First-principles data

We ran PBEsol on potassium hydrosulfide (KHS) in R3m and found that its mean atomic volume is 22.3 A^3/atom.

We ran r2SCAN on CsRbHCl in R3m (+1.6% biaxial strain in the (0001) plane, other dimensions held) and found that its lowest Γ-point phonon frequency excluding acoustic modes (imaginary reported as negative) is 48.30 cm-1.